Simulation summary

DFT-PBEsol run on Ta2O5 (C2/m), N substituting for O (site 1 of 3), 5% N finished: total magnetization of the cell = 1 μ_B, largest on-site spin moment = 0.261 μ_B
DFT-PBEsol run on InGa3AlP5 (R3m), neutral In-on-P antisite (site 3 of 5), 40-atom cell (remark: doubtful) finished: total magnetization of the cell = 0.222 μ_B, largest on-site spin moment = 0.017 μ_B
DFT-PBE run on ordered Ge1.5Si1.5N4 (R-3m), point defect C_{N} (next to 3 Ge and 1 Si), 1-in-16 replacement (remark: doubtful) finished: total magnetization of the cell = 0.119 μ_B, largest on-site spin moment = 0.033 μ_B
DFT (LDA) run on 2H-MoS2 (P6_3/mmc), point defect Mo_{i}^×, cell size N_atoms = 24 (remark: doubtful) finished: total magnetization of the cell = 0.000 μ_B
PW91 run on rhombohedral perovskite KNbO3, point defect Ru_{Nb}, 1-in-7 replacement finished: total magnetization of the cell = 3 μ_B, largest on-site spin moment = 1.752 μ_B
DFT-PBE run on chromatite (CaCrO4), point defect Cr_{Ca}^×, cell size N_atoms = 36 finished: total magnetization of the cell = 4 μ_B
DFT-PBE run on InAl4P5 (Cm), neutral Al vacancy (site 2 of 4), 30-atom cell (remark: doubtful: the moment doesn't fit the electron count, so bands are partly filled on this k-mesh) finished: total magnetization of the cell = 1.379 μ_B, largest on-site spin moment = 0.201 μ_B
DFT-PBEsol run on SiO2 (P6_322), point defect Ag_{Si}, 1-in-12 replacement finished: total magnetization of the cell = 3 μ_B
DFT-PBE run on CdZn2S3 (I-4m2), point defect Au_{Cd}, 1-in-5 replacement (remark: doubtful: the moment doesn't fit the electron count, so bands are partly filled on this k-mesh) finished: total magnetization of the cell = 0.853 μ_B, largest on-site spin moment = 0.207 μ_B
DFT-PBE run on ordered AlAs0.5P0.5 (P-4m2), point defect V_{As}^×, cell size N_atoms = 32 finished: total magnetization of the cell = 0.925 μ_B, largest on-site spin moment = 0.033 μ_B
DFT-r2SCAN run on ordered Sc0.5Al0.5N (P3m1), point defect Se_{N} (site 2 of 6), 1-in-18 replacement finished: total magnetization of the cell = 1 μ_B, largest on-site spin moment = 0.133 μ_B
DFT-HSE06 run on ordered Mg0.5Zn0.5O (Cm), point defect Ni_{Zn} (site 1 of 4), 25% Ni-doped finished: total magnetization of the cell = 2 μ_B, largest on-site spin moment = 1.744 μ_B
DFT-PBE run on zinc-blende AlSb, point defect V_{Sb}^×, cell size N_atoms = 32 (remark: doubtful) finished: total magnetization of the cell = 0.333 μ_B, largest on-site spin moment = 0.015 μ_B
DFT-PBEsol run on Mg8O7N (P4/mmm), far configuration finished: total magnetization of the cell = 2 μ_B, largest on-site spin moment = 0.467 μ_B, E_int of the pair (< 0 for attraction) = -0.299 eV
DFT-PBEsol run on AgBiMo2O8 (I-4), point defect Pb_{Ag}, 1-in-4 replacement (remark: doubtful) finished: total magnetization of the cell = 1 μ_B
DFT-r2SCAN run on cristobalite-type BAsO4, point defect V_{B}^×, cell size N_atoms = 30 finished: total magnetization of the cell = 1 μ_B, largest on-site spin moment = 0.414 μ_B
DFT-r2SCAN run on AlGaZnO4 (Imma), point defect Sb_{Zn}, 1-in-4 replacement finished: total magnetization of the cell = 1 μ_B, largest on-site spin moment = 0.100 μ_B
rev-vdW-DF2 run on 2H-MoTe2, point defect Fe_{Mo}, doped at 1 in 8, biaxially strained by +2% in the (0001) plane (remark: doubtful: the moment doesn't fit the electron count, so bands are partly filled on this k-mesh) finished: total magnetization of the cell = 1.56 μ_B, largest on-site spin moment = 1.581 μ_B
DFT-PBEsol run on ordered Sn0.1Si0.9 (I-4m2), point defect Ga_{Sn}, 1-in-5 replacement (remark: doubtful) finished: total magnetization of the cell = 0.276 μ_B, largest on-site spin moment = 0.011 μ_B
r2SCAN+rVV10 run on SnSSe (P2_1/m), point defect P_{Se}, 1-in-8 replacement finished: total magnetization of the cell = 1 μ_B, largest on-site spin moment = 0.283 μ_B
DFT (LDA) run on wurtzite SiC, point defect Al_{Si}, 25% Al doping, -0.5% biaxial strain in the (0001) plane (remark: doubtful) finished: total magnetization of the cell = 0.001 μ_B, largest on-site spin moment = 0.000 μ_B
PBEsol+D3 run on ordered MgSn0.5Ge0.5O3 (R3), point defect In_{Ge}, 1-in-4 replacement finished: total magnetization of the cell = 1 μ_B, largest on-site spin moment = 0.099 μ_B
DFT-HSE06 run on ordered W0.25Mo0.75SeTe (P3m1), point defect Bi_{Te} (site 1 of 4), 1-in-12 replacement (remark: doubtful) finished: total magnetization of the cell = 0.500 μ_B, largest on-site spin moment = 0.068 μ_B
DFT (LDA) run on ZnSnPAs (P3m1), point defect V_{Sn}^×, cell size N_atoms = 36 (remark: doubtful: the moment doesn't fit the electron count, so bands are partly filled on this k-mesh) finished: total magnetization of the cell = 0.993 μ_B, largest on-site spin moment = 0.525 μ_B